Calculated properties

crystal & case & theory & remark & result \\
\hline
an O vacancy near the interface of orthorhombic HfO2(100) on amorphous SiO2 & 1.8 Å into the orthorhombic HfO2 from interface 1, at a site bonded to 3 Hf & r2SCAN & one site in one model; a metastable level in HSE06; the same calculation in HSE06 missed its lab check & (+1/0) charge transition level above the VBM of orthorhombic HfO2 3.23 eV; (0/-1) charge transition level above the VBM of orthorhombic HfO2 4.27 eV; (-1/-2) charge transition level above the VBM of orthorhombic HfO2 4.00 eV \\
As dangling bond (backed by two Ga and one Al) with added NH2 near the interface of Al2O3 on As-terminated GaAs(001) & interface 2: GaAs(001)/Al2O3, lower GaAs face, As termination, 1.0 Å into GaAs & HISS & one site in one model; one charge is only metastable; a lower structure may be missing; the passivant also bonds to other atoms; includes a wider rearrangement of the stack; the same calculation in HSE06 missed its lab check & thermodynamic charge transition level ε(+2/0) referenced to the GaAs valence band maximum -0.68 eV; thermodynamic charge transition level ε(+1/0) referenced to the GaAs valence band maximum -1.50 eV \\
ZnO & vacancy-F pair (v_Zn–F_O), net spin moment: 2 μB for charge +1, 1 μB for charge 0 & DD-r²SCAN & such values missed their lab check & spectral width of the emission at T = 0 K (e⁻ capture, initial q = +1) 0.44 eV \\
saddle point for the gas-phase Rh(CH3)F5 + Al(CH3)3 → Rh(CH3)2F4 + Al(CH3)2F ligand-exchange reaction & quartet path, step 2 of 2 & ωB97X-D3(BJ) & - & aluminum–fluorine distance for the bond that the reaction forms 1.72 angstrom; aluminum-fluorine bond order from Mayer analysis for the bond that the reaction forms 0.82 \\